DFT results

SnS:Na ([Na] = 10^20.1 cm⁻³, growth temperature 600 °C, anion share 0.9) was studied in our DFT code (r2SCAN), where its decimal logarithm of the hole number density per cubic centimetre equals 20.30, its EA − EV equals 0.00141 eV and its supersaturation Δμ equals -0.215 eV. USn2Sb in P4/mmm was studied in r²SCAN, where its total magnetic moment per atom equals 0.0 μB per atom. Within VASP (PBEsol), GaAs:Zn ([Zn] = 10^18.4 cm⁻³, growth temperature 400 °C, anion share 0.7) (remark: an upper limit) is found to have a log10 of the compensating charge concentration in cm⁻³ of 12. Within the learned potential PET-MAD, at its own relaxed structure and not DFT's, Li2SnTeO6 in C2 is found to have a volume of the structure optimised with an ML potential alone of 11.66 A^3/atom, a MLFF formation energy at the MLFF-optimized geometry of -1.712 eV/atom and an energy relative to competing phases after MLIP-only relaxation of 16 meV atom⁻¹. Within RPBE, the (001) surface of ZrTiSb in I4/mmm is found to have an energy of hydrogen adsorption with the revised Perdew–Burke–Ernzerhof (RPBE) functional of -0.16 eV. ThCr2Ge2C in P4/mmm was studied in PBE, where its computed VBM–CBM gap equals 0.0 eV. an isolated Pb atom in bulk Cu subjected to −0.5 GPa at 300 °C was studied in PBEsol barriers and modes in the five-frequency model (remark: positive pressure is hydrostatic tension), where its log10 solute diff. coeff. (cm2/s) equals -16.77. Within r2SCAN+rVV10, BaIrGa in P4/nmm is found to have a density of 8.46 g/cc, a decomposition energy (negative if stable) of 1 meV atom⁻¹, a cohesive energy per atom of 4.82 eV/atom and a total DOS at the Fermi energy of 0.09 per eV per atom. Within PBEsol, BaPd2Si in Pnma is found to have a ΔEf of -0.7 eV/atom. threefold vacancy beside La in polar HfO2 at Δμ(O) = −2 eV was studied in VASP (PBEsol, Makov-Payne), where its first-electron trap depth equals 1.45 eV, its relaxation energy for the first trapped electron equals 0.964 eV, its optical depth of the first trapped electron equals 2.42 eV, its defect correlation energy U equals 0.544 eV and its Eb equals 1.63 eV. Within HSE06, indium oxybromide in P4/nmm is found to have a computed smallest direct gap of 2.19 eV. the +1% strained H-Si-CH2-Si-Br dimer structure was studied in Quantum ESPRESSO (PBE, equivalent core), where its Si(2p) core-electron binding energy shift at the right atom equals 0.90 eV. Within r²SCAN, ordered Ge0.75Si0.25O2 in C2/m is found to have a total magnetic moment per atom of 0.0 μB per atom. a KLa2PTe2(01-12) slab in P-3m1 was studied in r2SCAN+rVV10, where its semilocal ionisation potential IP = E_vac − EV equals 4.60 eV and its depth of the conduction band minimum below the vacuum level in semilocal DFT equals 3.68 eV. Within r²SCAN, NiRh2Ir in P4mm (remark: the magnetic order is undecided) is found to have a max. atomic moment of 0.50 μ_B, a magnetic polarization J of 0.14 T, a magnitude of the spin polarization at the Fermi level of 12 % and a magnetic energy difference ΔE = E_other − EFM (lowest-energy other order) of 5 meV per magnetic atom. Within VASP (PBEsol with hybrid band edges), WSe2:Nb ([Nb] = 10^20 cm⁻³, growth temperature 1100 °C, anion share 0.65) is found to have a decimal logarithm of the hole number density per cubic centimetre of 19.28, a log₁₀(solubility/cm⁻³) of 20.86 and a supersaturation Δμ of -0.599 eV. ThClF3 in Pnma was studied in r2SCAN+rVV10, where its computed VBM–CBM gap equals 4.8 eV. thallium metavanadate in Pbcm was studied in r²SCAN, where its density equals 6.05 g/cc, its decomposition energy (negative if stable) equals 2 meV atom⁻¹ and its cohesive energy per atom equals 5.16 eV/atom. Measurements on TlVO3 (Pbcm) find a density of 6.09 g/cm³ (290 K). Within HSE06+D3, zirconium nitride fluoride in Pmmn is found to have a volume per atom of 12 A^3/atom. Within r²SCAN, Rb2ZrO3 in Cmc21 is found to have a density of 4.39 g/cc, a decomposition energy (negative if stable) of -48 meV atom⁻¹ and a cohesive energy per atom of 5.28 eV/atom. Within our DFT code (LDA, charged gate), Cl|Si1Ge4Si1|NC at −2% strain with 19×10¹² electrons per cm² is found to have a gate bias of 1.07 V and a capacitive equivalent oxide thickness (CET) of 1.48 nm. Within DD-RSH-CAM with spin-orbit coupling, chalcopyrite copper aluminum disulfide in I-42d is found to have a computed Eg^dir − Eg (DD-RSH-CAM) of 0.00 eV. Within r²SCAN, a WFeP(011) slab in Pnma is found to have a WF of 4.3 eV. TlSbF8 in Cmmm was studied in optB86b-vdW, where its ΔEf equals -2.1 eV/atom. 1700 °C-grown diamond (C) B-doped to 10^20.03 cm⁻³ was studied in our DFT code (r2SCAN) (remark: in holes, at the solubility limit), where its log₁₀(doping limit/cm⁻³) equals 20.28. Within HSE (33% exact exchange) defect energies in mass action, zinc-doped GaSb with a dopant concentration of 10^20.01 cm⁻³, annealed at 400 °C after growth at 700 °C, an anion share of 0.7 and a hydrogen partial pressure of 10^−1 bar is found to have a decimal logarithm of the hole number density per cubic centimetre of 20.01, a log10 of the compensating charge concentration in cm⁻³ of 16.67, a log₁₀(solubility/cm⁻³) of 20.55 and a supersaturation Δμ of -0.340 eV. CsCaPd4As4 in P4/mmm was studied in PBE, where its volume per atom equals 23 A^3/atom. NdCu3Al2 in Cmmm was studied in r²SCAN (remark: 4f moments left out), where its total magnetic moment per atom equals 0.0 μB per atom. RhInSn in Fmmm was studied in r²SCAN, where its volume per atom equals 20 A^3/atom. gallium antimonate in Cmmm was studied in optB86b-vdW, where its ΔEf equals -1.7 eV/atom. Os/Ru(0001) (ε = +1.5%, T = 275 °C, p = 10000 Pa) was studied in our DFT code (PBE), where its lowest energy of exchange with the subsurface layer equals -0.27 eV, its O + H barrier height equals 1.59 eV, its OH + H reaction barrier equals 0.84 eV and its cleaning time (log10 of the value in seconds) equals 1.28. Within VASP (PBE), a 1.5-µm-thick Al4AsSb3 layer doped at 1 × 10¹⁵ cm⁻³ is found to have a reverse breakdown voltage VBR of 44.2 V, a log₁₀ J_tun at breakdown of -15 A/cm², a drift velocity of electrons at the breakdown electric field of 0.571 10⁷ cm/s and an E(αp = 10⁴ cm⁻¹) of 0.365 MV/cm.